First-principles data

formula; system; theory; remark; mean ICOHP per O–Mo bond for added O coordinated to 2 Mo and lying more than 0.6 Å below at least one of them [eV]; bond order (ICOBI) averaged over the bonds from added O to its Mo neighbours (2 bonded, one or more over 0.6 Å higher than the O)
2D monolayer MoS2 with substituted S sites at an areal density of 11.5 nm⁻² (2 O per site); 1.40 nm² cell; r2SCAN+rVV10; "a rebuilt layer, which a real surface needn't reach; from a provisional projection"; -5.36; 0.75